Simulation summary

Crystal, Case, Theory, Remark, Electron energy at the ionization cross section maximum [eV]
gaseous AlCl(OSiMe3), name: chloro(trimethylsiloxo)aluminium, binary-encounter-Bethe (BEB) theory on G0W0 levels//ωB97X-D3(BJ), not checked against measurements, 69
gaseous BH3(py), name: trihydrido(pyridine)boron, binary-encounter-Bethe (BEB) theory on G0W0 levels//ωB97X-D3(BJ), not checked against measurements, 72